Crystal; Space group; Functional; Result
K2NiO3; Cmcm; r2SCAN+rVV10; formation energy per atom -1.29 eV/atom
YbLu2O4; Fd-3m; r2SCANh; "calculated direct gap E_g^dir 1.30 eV; calculated E_g^SOC 0.99 eV; ρ 9.32 g/cm^3; energy relative to competing phases 18 meV/atom"
Pb2Lu2O5; P2_1/m; HSE; formation energy per atom -2.38 eV/atom
Pa3UN6; P3m1; GGA-PBE; "maximum local magnetic moment 1.37 Bohr magnetons; magnetic polarization J 0.22 T; magnitude of the spin polarisation P at the Fermi energy 61 %; min(E_non-FM) − E_FM 1 meV per magnetic atom"
TlCrHfSe4; P2/m; r²SCAN; "ρ 6.41 g/cm^3; energy relative to competing phases -1 meV/atom; E_coh 4.24 eV/atom"
U5Si2PO; Cmcm; r²SCAN; formation energy per atom -1.01 eV/atom
K2ZnCrF6; P4/mmm; r2SCAN+U; calculated energy band gap 1.70 eV
Na2TcI6; R-3; r2SCANh; "r2SCANh band gap 1.90 eV; difference between the direct and fundamental band gaps (r2SCANh) 0.00 eV"
SrRh3B; Pm-3m; GGA-PBE; "ρ 8.65 g/cm^3; energy relative to competing phases 101 meV/atom; E_coh 5.30 eV/atom; DOS at the Fermi level 0.86 per eV per atom"
Y3SiTe6; P2/m; HSE; calculated energy band gap 1.16 eV
LaPdP; P6_3/mmc; r²SCAN; net spin moment 0.00 μB per atom
BiTaO4 (bismuth tantalate); Cmc2_1; r²SCAN; formation energy per atom -2.41 eV/atom
W2I3Cl3; P-62m; r2SCAN+U+rVV10; net spin moment 0.00 μB per atom
Ba2BC2N2(CN); Cm; r²SCAN; "ρ 3.59 g/cm^3; E_coh 5.74 eV/atom"
N2O6I2; C2; HSE; calculated energy band gap 3.03 eV
SrPbV2O6; I4mm; r2SCAN+U; cell volume per atom 12.9 Å³ per atom